Simulation summary

BaYNO [#29], (1 1 0) slab, slab thickness = 10.9 Å; HSE06; surface energy: 0.65 J/m2
CaY2O2 [#139], (1 0 1) slab, slab thickness = 11.3 Å; MS-PBEl (remark: doubtful: it includes the strain energy of another functional's geometry); surface energy: 0.69 J/m2
YVGe [#129], (1 0 0) slab, slab thickness = 3.9 Å; SevenNet-l3i5 (machine-learned potential); surface energy: 1.48 J/m2
SrRu2O6 [#193], (10-11) slab, slab thickness = 4.1 Å; mBEEF (remark: doubtful: it includes the strain energy of another functional's geometry); surface energy: 0.63 J/m2
ordered In0.5Ga0.5BAs2 [#1], (0 1 0) slab, slab thickness = 7.4 Å; SevenNet-0 (machine-learned potential); surface energy: 0.34 J/m2
Cd4ZnS4Se [R3m], (11-20) surface, 4.1 Å film; PET-MAD-S 1.6 (machine-learned potential); surface energy: 0.38 J/m2
Ta3AsP2 [#187], (11-20) slab, slab thickness = 9.9 Å; PBEsol; surface energy: 2.70 J/m2
Sc4Rh2CoPd [R-3m], (10-10) surface, 6.5 Å film; HISS (remark: doubtful: it includes the strain energy of another functional's geometry); surface energy: 1.82 J/m2
FrScSe2 [#194], (11-20) slab, slab thickness = 8.0 Å; HSE06; surface energy: 0.27 J/m2
MoZn3 [#221], (1 1 1) slab, slab thickness = 11.0 Å; HSE06 (remark: doubtful: it includes the strain energy of another functional's geometry); surface energy: 2.09 J/m2
ZrPd3 [#139], (1 0 0) slab, slab thickness = 7.9 Å; LDA (remark: doubtful: it includes the strain energy of another functional's geometry); surface energy: 2.29 J/m2
InGa2BAs4 [#8], (0 1 0) slab, slab thickness = 5.9 Å; mBEEF (remark: doubtful: it includes the strain energy of another functional's geometry); surface energy: 0.54 J/m2